Simulation summary

| formula | symmetry | system | method | remark | result |
|---|---|---|---|---|---|
| gas-phase reaction Ag(OH) → Ag + OH | - | - | ωB97M-V//PBE0-D3(BJ) | not checked against measurements | bond dissociation enthalpy at 298 K 243.2 kJ/mol; G(products) − G(reactants) at 298 K and 1 bar 213 kJ/mol; G(products) − G(reactants) at 500 K and 1 bar 192 kJ/mol; G(products) − G(reactants) at 700 K and 1 bar 170 kJ/mol |
| amorphous multicomponent oxide with In, Ga and Zn cations in a mole ratio of 1:2:1 | - | In atom (neighbours O at 2.03, 2.13, 2.15, 2.17 and 2.24 Å; nearest metal Ga at 3.17 Å; 4.13 Å from the defect) at an O vacancy (charge +1; the missing O was bonded to 1 In, 2 Ga and 1 Zn; nearest metals Ga at 1.9 Å, Zn at 2.0 Å, In at 2.3 Å, Ga at 2.5 Å and Ga at 3.1 Å) | r2SCAN meta-GGA | a learned potential made the glass; this form is never the stable one in HSE06 | atomic s spin population ρ_s in the PAW sphere 0.005 electrons; n_p↑ − n_p↓ within the atomic PAW sphere 0.001 electrons; on-site d spin population (PAW sphere) 0.001 electrons |
| H-Si(110) surface with each top Si atom singly terminated | - | etch step (*Si)(*SiH)SiF2 → the surface without it + SiF2(g) (SiF2 leaving; once the site has reacted with 1 HF), 1.25 nm² cell | r²SCAN+rVV10 | this method missed its lab check on desorption | reaction energy ΔE with the products at infinite separation 1.99 eV; desorption energy of the gas-phase product 0.30 eV |
| InGaZnO₄ with an amorphous structure | - | O atom (bonded to 3 In and 1 Ga; 2.55 Å from the defect) at interstitial H (charge -1; as H on metal; nearest metals In at 1.9 Å, Zn at 2.1 Å, Ga at 2.1 Å, Zn at 2.3 Å and In at 3.1 Å) | LAK on r²SCAN geometries | such values missed their lab check; a learned potential made the glass; usually not the lowest form at this charge | ¹⁷O quadrupolar coupling constant C_Q 1.60 MHz |
| bulk Mo | Im-3m | etch reaction Mo(s) + Hacac(g) → Mo(acac)(g) + 0.5 H2(g) | r²SCAN+rVV10 | another spin state is close in energy | ΔE_rxn per atom removed (overall reaction) 4.74 eV |
| pair of neutral Mn and Ta atoms in vacuum | - | lowest electronic state found, relative to the separate atoms | scalar-relativistic CCSD(T) | not checked against measurements; lacks spin-orbit coupling, which matters here; less sure, as one determinant describes the pair poorly | V(r = 1.1 Å) 68.30 eV; V(r = 1.2 Å) 38.22 eV; V(r = 1.3 Å) 20.45 eV; V(r = 1.4 Å) 10.07 eV; V(r = 1.8 Å) -0.346 eV; V(r = 2 Å) -0.486 eV |
| m-ZrO₂ | - | - | DFT (PBEsol) | - | shortest Zr–O interatomic distance 2.05 Å; bond-stretching force constant k between Zr and its nearest O neighbor 6.1 eV/Å²; Zr–O distance to the 2nd nearest O atom 2.06 Å; bond-stretching force constant between zirconium and its 2nd closest oxygen atom 5.7 eV/Å²; Zr–O distance (3rd nearest O atom) 2.15 Å; Zr–O stretching force constant for the 3rd nearest O atom 3.6 eV/Å² |
| gas-phase dissociative ionization e⁻ + MoO2(Me-amd)2 → MoO(Me-amd)2⁺ + O + 2 e⁻ | - | Me-amd: N,N'-dimethylacetamidinato | ωB97M-V//ωB97X-D3(BJ) | not checked against measurements | thermodynamic threshold (T = 0 K) 10.55 eV |
| amorphous SiO2 | - | one HF molecule, at one cell's bottleneck, in a ring of 9 Si and 9 O atoms, centred 2.19 Å from the nearest atom of the undisturbed glass, closest contact H to O 1.76 Å, at the transition state | r²SCAN+rVV10 | a learned potential made the glass | sum of the net Bader charges of the molecule's atoms -0.04 e; molecular bond length d 0.947 Å; greatest distance moved by any atom of the glass 0.29 Å; strain energy of the glass network 0.27 eV |
| non-polar orthorhombic (Pbcn) Hf0.5Zr0.5O2 with Sc on 6.25% of the cation sites and compensating vacancies on 1.56% of the O sites | - | clamped to the polar phase's (001) plane at -3% biaxial strain, in its own lowest orientation, one quasi-random Hf15Zr15Sc2O63 cell | r²SCAN+rVV10 | - | CN_eff(Sc) 5.4; mean interatomic distance from Sc to its bonded neighbors 2.061 Å; CN_eff(Hf) 5.7; mean interatomic distance from Hf to its bonded neighbors 2.060 Å; CN_eff(Zr) 5.7; mean interatomic distance from Zr to its bonded neighbors 2.081 Å |
| gas-phase reaction Ge(NEt2)4 + H2S → Ge(NEt2)3(SH) + HNEt2 | - | - | ωB97M-V//PBE0-D3(BJ) | not checked against measurements | ΔH(298 K) of reaction -36.9 kJ/mol; G(products) − G(reactants) at 298 K and 1 bar -51 kJ/mol; G(products) − G(reactants) at 500 K and 1 bar -60 kJ/mol; G(products) − G(reactants) at 700 K and 1 bar -70 kJ/mol |
| gas-phase reaction [BiI3]2 → 2 BiI3 | - | - | a collision-limit estimate on CCSD(T)//PBE0-D3(BJ) | not checked against measurements; at the collision or kT/h limit | upper limit of log10 k∞ (k∞ in s⁻¹) at 200 °C 13.0 |
| SiHCl₃* ⟶ SiHCl₂* + Cl* at the Ni-terminated (100) facet of δ-phase Ni₂Si (lattice constants b < a < c) | - | - | harmonic transition-state theory on r²SCAN+rVV10//rev-vdW-DF2 | the same calculation in rev-vdW-DF2 missed its lab check on barriers; it probably has a faster way to split | log10 of the forward rate coefficient in s⁻¹ at 200 °C 9.4; log10 of the forward rate coefficient in s⁻¹ at 300 °C 9.9; log10 of the forward rate coefficient in s⁻¹ at 400 °C 10.3; log10 of the reverse rate coefficient in s⁻¹ per surface site at 300 °C, for unit coverages of the reacting species 2.9; log10 γ at 300 °C, γ = reaction probability per gas-surface collision 0.0 |
| single N-for-O substitution in an amorphous oxide with cation composition In:Ga:Zn = 1:1:2 | - | at an O site originally bonded to Zn at 1.92 Å, Zn at 1.95 Å, In at 2.11 Å, Fermi level at the conduction band minimum, against ½N2 and ½O2 | r2SCAN meta-GGA | a learned potential made the glass; not checked against measurements, and a related check on crystals missed; a single hole may be bound too weakly; one site in one model | formation energy of the defect in the 0 charge state 4.58 eV |
| HfZrO₄ | Pc | complex formed by a F-for-O substitution and a F-for-O substitution, an ordered alloy, in its lowest form at each charge | DD-r²SCAN | the pair may not be bound; its two charges lie on unlike sites or axes; not checked against measurements | trap level E_t − E_v (2-/2+) 5.50 eV; pressure coefficient of the energy separation from the VBM up to the (+2/-2) level 7 meV/GPa; pressure coefficient of the energy separation from the (+2/-2) level up to the CBM 7 meV/GPa |
| extra Ru atom in organosilicate glass (SiCOH) with one methyl group to three Si | - | charge +1, mean over cells | r²SCAN+rVV10 on r²SCAN geometries | not checked against measurements; the glass is a bond-switching model | E_m for migration 10 Å away from the lowest-energy site 0.66 eV |
| amorphous In2O3 | - | In atom (bonded to 6 O; 3.48 Å from the defect) at an O vacancy holding one H (charge +1; as H on metal; the missing O was bonded to 3 In; nearest metals In at 2.1 Å, In at 2.3 Å, In at 3.1 Å, In at 3.7 Å and In at 3.9 Å) | LAK on r²SCAN geometries | such values missed their lab check, which had only other elements; a learned potential made the glass; includes a lasting rearrangement of the glass | ¹¹⁵In quadrupolar coupling constant C_Q -146 MHz |
| a-Si₃N₄ slab terminated by NH₂ (4.3 nm⁻²) and NH (4.3 nm⁻²) | - | reaction N-H* + Hf(OiPr)4 → N-Hf(OiPr)3* + iPrOH (Hf(OiPr)4 = tetraisopropoxohafnium) at a full inhibitor layer of acetylacetone (enol) (bound by Hacac + NH2* → C5H7O2* + NH3; 3.4 per nm²), less one molecule per cell,, 1.16 nm² cell | r²SCAN+rVV10 | not checked against measurements; its edge-sharing tetrahedra may be unusually reactive; one patch of a glass that a learned potential made; the slab has a lower form | overall energy change of reaction from isolated reactants to isolated products 0.98 eV |
| bare Cu(111) vs. a-SiO₂ (4.1 OH/nm²) | - | initial uptake of isopropoxodimethylaluminium after the inhibitor acetic acid (100 Pa; a full layer wherever it stays), precursor at 10 Pa | transition-state theory on r²SCAN+rVV10 (no better than guessing on published processes) | this method missed its lab check on sticking probabilities; first steps on ideal surfaces, not a film's selectivity; one patch of a glass that a learned potential made; the limits are for a further step that takes 1 s or no time; the reference surface relaxed to a lower form; the slab has a lower form; this approach missed its lab check on selectivity; uptake on Cu(111) is rough; uptake on SiO2 may be too low | lower bound on log10(r_uptake on Cu(111) / r_uptake on SiO₂) at 150 °C -4.5; log10(uptake rate on Cu(111) / uptake rate on SiO₂) at 150 °C, upper limit -2.4 |
| monoclinic Ga₂O₃ | - | S-for-O substitution, charge 0, on the O site with 3 Ga at 1.84 to 1.94 Å, atom: O with 3 Ga at 1.85 to 1.95 Å, 2.8 Å from the defect | r²SCAN ΔSCF | such values missed their lab check | ΔE_B(O 1s) relative to the same site in the perfect lattice -0.18 eV; ΔE_B(O 1s) relative to the perfect-crystal O site average -0.40 eV; initial-state component of the oxygen 1s XPS chemical shift, referenced to the same crystallographic site in the defect-free host -0.14 eV; screening contribution to the O 1s binding-energy shift with respect to the corresponding site in the pristine crystal -0.04 eV |
| bare Cu(111) | - | one impact of a neutral 50 eV Ar atom, incident along the normal, aimed at a point 0.1 Å from the highest Cu atom, on a line that passes 0.10 Å from Cu at the top and 1.36 Å from Cu 2.1 Å below the top, slab at 0 K | RPBE on r²SCAN geometries | not checked against measurements; a longer run might end differently; one trajectory, not a mean; too near zero to tell its sign | net energy change of the relaxed slab plus any departed species at rest, relative to the pristine slab and the free projectile -0.15 eV |
| gaseous GaMe2(OSiH3) | - | name: dimethyl(siloxo)gallium | ωB97X-D3(BJ) | - | zero-point energy 2.763 eV |
| cleavage of the SiF-Si bond beneath the dimer of the H-capped Si9 cage model of Si(100) by HF₂⁻ in water | - | 3 further explicit waters, etchant at 1 mol/L, associative path | B3LYP-D4/C-PCM | this method missed its lab check; rough, as its top isn't a saddle; B3LYP-D4 and ωB97M-V disagree, so the saddle may be misplaced | ΔG(lower → upper point) at T = 25 °C using the barrier-determining pair from ωB97M-V 97.6 kJ/mol |
| native copper oxide, modeled as Cu₂O(100) with 5.6 bridging OH groups per nm², versus amorphous SiO₂ with 4.1 OH groups per nm² | - | initial uptake of trichloro(cyclopentadienyl)hafnium with no inhibitor, precursor at 10 Pa | transition-state theory on HSE06-D3(BJ)//r²SCAN+rVV10 (no better than guessing on published processes) | r2SCAN+rVV10 missed its lab check on sticking probabilities; first steps on ideal surfaces, not a film's selectivity; one patch of a glass that a learned potential made; the slab has a lower form; this approach missed its lab check on selectivity; uptake on SiO2 may be too low | log10 of the uptake rate on oxidised Cu over that on SiO₂ at 150 °C 0.4; log10 of the uptake rate on oxidised Cu over that on SiO₂ at 250 °C 1.3; log10 of the uptake rate on oxidised Cu over that on SiO₂ at 350 °C 2.1 |
| clean RuAl(110) surface | - | surface Ru atom (bonded to H, 6 Al and 4 Ru, and to S of the adsorbate; 0.1 Å above the adsorbate-free surface's top heavy atom; one of 2 alike) beside reacted H2S (split into S (on Al and Ru) and 2 × H (on Ru)), coverage 1.00 per nm² | r²SCAN ΔSCF on r²SCAN+rVV10 geometries | its lab check passed, but had no case like this; other products may be lower | Ru 3d5/2 core-level shift with respect to the substrate line 0.46 eV; initial-state component of the Ru 3d5/2 binding energy shift with respect to the substrate line 0.50 eV; Ru 3d5/2 final-state shift vs. the substrate line -0.04 eV |
| monoclinic HfO₂ | P2₁/c | Hf self-interstitial, net spin 0 μB at charge +4 and 1 μB at charge +3 | HISS | an unsure charge correction; such values missed their lab check | luminescence band width at 0 K for capture of an electron by the defect with charge +4 0.51 eV |
| SiHF(ads) → SiF(ads) + H(ads) on Si-terminated tetragonal MoSi₂(112) | - | - | RPBE//rev-vdW-DF2 | the surface itself rearranges | intrinsic activation energy of the surface step, from the adsorbed reactant 0.70 eV |
| amorphous TiO₂ surface with an OH density of 4.1 nm⁻² | - | butanal adsorbed, 1.46 nm² cell, gas at 10 Pa | transition-state theory on ωB97M-V//r²SCAN+rVV10 | not checked against measurements; one patch of a glass that a learned potential made | log10 θ_eq of the intact molecule at 250 °C, neglecting reactions -2.5 |
| AlH₂I adspecies on the Al termination of Al₃Ta(110) | - | - | r²SCAN+rVV10//rev-vdW-DF2 | the same calculation in rev-vdW-DF2 missed its lab check on binding energies | Gibbs adsorption energy within the harmonic approximation at 200 °C and 10 Pa -1.17 eV; Gibbs adsorption energy within the harmonic approximation at 300 °C and 10 Pa -0.89 eV; Gibbs adsorption energy within the harmonic approximation at 400 °C and 10 Pa -0.62 eV |
| missing O atom with 2 F atoms added, near the boundary of amorphous Al₂O₃ on amorphous InGaZn₄O₇ | - | 0.2 Å into the amorphous Al2O3 from interface 1 | HISS | one site in one model; a nearby site is lower; a lower state of another sort isn't counted; a lower structure may be missing; not checked against measurements | binding energy of 2 F relative to free atoms (positive = bound), in charge state +2 before and after 6.02 eV; binding energy of 2 F relative to free atoms (positive = bound), with the Fermi level at the valence band maximum of amorphous InGaZn₄O₇ 6.02 eV; total binding energy with respect to 2 isolated F atoms (positive = stable), Fermi level at the middle of the a-InGaZn₄O₇ band gap 7.23 eV |
| amorphous multicomponent oxide with In, Ga and Zn cations in a mole ratio of 2:1:1 | - | O atom (bonded to 1 In, 1 Ga and 1 Zn; 2.75 Å from the defect) at an O vacancy holding two H (charge +2; as one H on metal and a hydroxyl; the missing O was bonded to 2 Ga and 1 Zn; nearest metals Ga at 1.8 Å, Ga at 1.9 Å, Zn at 2.1 Å, Ga at 2.5 Å and Ga at 3.7 Å) | HSE06 on r²SCAN geometries | such values missed their lab check; a learned potential made the glass | ¹⁷O quadrupolar coupling constant C_Q 5.05 MHz |
| the gas-phase dissociation BF3(OMe2) → BF2(OMe2) + F | - | - | PBE0-D3(BJ)//ωB97X-D3(BJ) | not checked against measurements | bond dissociation energy (BDE) at 0 K 7.19 eV |